First-principles data

Within HSE06 on r2SCAN geometries, a Ga atom (bonded to 4 O; to 5 O without the defect; 3.08 Å from the defect) at an O vacancy holding one H (charge -1; as H on metal; the missing O was bonded to 1 Ga and 3 Zn; nearest metals Ga at 1.6 Å, Zn at 1.8 Å, Zn at 2.1 Å, Zn at 2.7 Å and Ga at 3.2 Å) in amorphous Ga-Zn mixed oxide with a molar Ga-to-Zn ratio of 1:5 (remark: such values missed their lab check; a learned potential made the glass; metals trap two of the electrons, and in HSE06 such forms are almost never as stable as charge +1) is found to have a nuclear quadrupole coupling constant C_Q of ⁷¹Ga of -17.7 MHz.
Within LAK on r2SCAN geometries, a Ga atom (bonded to 4 O; 2.92 Å from the defect) at an O vacancy holding two H (charge 0; as two H on metals; the missing O was bonded to 3 Ga; nearest metals Ga at 1.7 Å, Ga at 1.9 Å, Ga at 2.0 Å, Ga at 3.2 Å and Zn at 3.2 Å) in amorphous Ga-Zn mixed oxide with a molar Ga-to-Zn ratio of 5:1 (remark: such values missed their lab check; a learned potential made the glass; includes a lasting rearrangement of the glass) is found to have a nuclear quadrupole coupling constant C_Q of ⁷¹Ga of 26.7 MHz.